CeOCl (cerium oxychloride) (P4/nmm, No. 129), absolute temperature 600 K by r²SCAN+U => median vg (heat carriers, lowest-κ direction) 1.6 km/s, median τph (heat carriers, lowest-κ direction) 4.7 ps